{"formula": "Al3Ru2", "sg": "I4/mmm, tetragonal", "case": "chemical (antisite) disorder, degree of long-range order η = 0.90, 1 for perfect order, 0 for a random alloy", "xc": "GGA-PBEsol", "shortest distance from Ru to the nearest Ru [Å]": 2.56, "shortest distance from Ru to the nearest Al [Å]": 2.36, "shortest distance from Al to the nearest Al [Å]": 2.58}
{"formula": "ruthenium aluminide (RuAl)", "sg": "Pm-3m, cubic", "case": "Al randomly substituted for Ru, defect-to-lattice-site ratio 6.1:100, corresponding to 12% of the ruthenium positions", "xc": "GGA-PBEsol", "shortest distance from Ru to the nearest Ru [Å]": 2.86, "shortest distance from Ru to the nearest Al [Å]": 2.41, "shortest distance from Al to the nearest Al [Å]": 2.57}